DFT-PBE predicts that DyPt2Si (#62) (remark: 4f moments left out) has a net moment of 0.00 μB per atom. r2SCAN+rVV10 predicts that CrSbS3 (#62) has a net moment of 0.60 μB per atom. r2SCAN+rVV10 gives YBiTeS2 (#160) a net moment of 0.00 μB per atom. DFT (r2SCAN) gives NaSnF3 (R3m) a net moment of 0.00 μB per atom. DFT (r2SCAN) gives Cs2LiAlF6 (#123) a net moment of 0.00 μB per atom. r2SCAN+rVV10 predicts that NiO2 (P63mc) has a net moment of 0.00 μB per atom. DFT (r2SCAN) predicts that YbIn2S4 (Cccm) has a net moment of 0.00 μB per atom. r2SCAN+U+rVV10 predicts that FeMoO4Br (#8) has a net moment of 0.00 μB per atom. r2SCAN+rVV10 gives NaAgIn2Te4 (I-42m) a net moment of 0.00 μB per atom. DFT-PBE gives YPd6In (P4/mmm) a net moment of 0.00 μB per atom. DFT (r2SCAN) gives Re2RuC (#187) a net moment of 0.00 μB per atom. r2SCAN+rVV10 predicts that Cs2Li3I5 (#12) has a net moment of 0.00 μB per atom.